Simulation summary

At the r²SCAN level, a Hf_Zr-Hᵢ pair in monoclinic O₂Zr (space group P2₁/c, No. 14) (charge +1) (remark: such values missed their lab check) shows an O 1s EB(defective) − EB(pristine) in the initial-state picture for an atom 1.2 Å from the defect centre of 1.64 eV, an O 1s EB(defective) − EB(pristine) in the initial-state picture for an atom 1.6 Å from the defect centre of 0.24 eV, an O 1s EB(defective) − EB(pristine) in the initial-state picture for an atom 2.2 Å from the defect centre of 0.15 eV, an O 1s EB(defective) − EB(pristine) in the initial-state picture for an atom 2.5 Å from the defect centre of 0.19 eV, an O 1s EB(defective) − EB(pristine) in the initial-state picture for an atom 2.8 Å from the defect centre of 0.26 eV and an O 1s EB(defective) − EB(pristine) in the initial-state picture for an atom 2.9 Å from the defect centre of 0.23 eV.
At the r²SCAN level, La on Zr's site next to Sc on Hf's site in HfZrO4 (space group Pc) (polar orthorhombic phase, Hf and Zr in alternate (001) planes, charge 0) (remark: such values missed their lab check) shows an O 1s EB(defective) − EB(pristine) in the initial-state picture for an atom 4.0 Å from the defect centre of -0.16 eV, an O 1s EB(defective) − EB(pristine) in the initial-state picture for an atom 4.2 Å from the defect centre of -0.17 eV and an O 1s EB(defective) − EB(pristine) in the initial-state picture for an atom 5.3 Å from the defect centre of 0.42 eV.
At the r²SCAN level, a Sc_Hf-Cuᵢ pair in baddeleyite-type HfO₂ (charge 0) (remark: such values missed their lab check) shows a mean O 1s BE shift vs. defect-free bulk in the initial-state approximation (2 atoms 1.8 Å from the defect centre, lower-valued of 2 groups at this distance) of -0.03 eV, an initial-state O 1s core-level binding energy shift relative to the pristine crystal for an atom 1.8 Å from the defect center (higher value of 2 inequivalent site types at that distance) of 0.23 eV, an O 1s EB(defective) − EB(pristine) in the initial-state picture for an atom 2.3 Å from the defect centre of -0.28 eV, a mean O 1s BE shift vs. defect-free bulk in the initial-state approximation (2 atoms 2.9 Å from the defect centre, lower-valued of 2 groups at this distance) of -0.07 eV, an initial-state O 1s core-level binding energy shift relative to the pristine crystal for an atom 2.9 Å from the defect center (higher value of 2 inequivalent site types at that distance) of 0.53 eV and an O 1s EB(defective) − EB(pristine) in the initial-state picture for an atom 3.0 Å from the defect centre of 0.53 eV.